At the PET-OMat-S (machine-learned potential) level, LiSbSe2 in R-3m, no. 166 shows a bulk modulus K of 39 GPa.
According to SevenNet-0 (machine-learned potential), FeSc2Si2 in Immm has a bulk modulus K of 113 GPa.
According to EAM (force field), FeCu in P4/mmm, no. 123 has a bulk modulus K of 122 GPa.
According to SevenNet-0 (machine-learned potential), Hf6RhIn2 in P-62m, no. 189 has a bulk modulus K of 102 GPa.